an O dangling bond (backed by two Al) near the interface of amorphous Al2O3 on monolayer MoS2, 1.7 Å into the amorphous Al2O3 from interface 1 / r²SCAN+rVV10 (remark: one site in one model; shallow levels aren't counted) / equilibrium defect charge for any Fermi-level position within the band gap of monolayer MoS2 -1 e